Calculated properties

At the vdW-DF level, Hf5Mo5Ge6 [P321] shows a density of states within about 0.4 eV of the Fermi energy of 0.678 states/eV per atom.